{"compound": "CaCoGa4", "space_group": "Pmma", "system": "(001) surface, 6.8 Å film", "method": "DFT (r2SCAN)", "surface energy γ [J/m^2]": 1.0}
{"compound": "Ca2BiF", "space_group": "P21/c", "system": "(001) facet, 3.4 Å film", "method": "HISS", "computed band-gap energy [eV]": 1.5}
{"compound": "Hf2N2Se", "space_group": "Immm", "system": "Bi at the Se position (BiSe), 1 in 5", "method": "PBEsol+SOC", "total magnetic moment per cell [μ_B]": 0.968, "largest atomic spin magnetic moment [μ_B]": 0.262, "largest magnitude of the atomic orbital moment μ_L [μ_B]": 0.110}
{"compound": "Y5RhPd4", "space_group": "P4/mmm", "system": "(110) facet, 4.9 Å film", "method": "hybrid DFT (HSE06)", "remark": "doubtful: it includes the strain energy of another functional's geometry", "surface energy γ [J/m^2]": 1.0}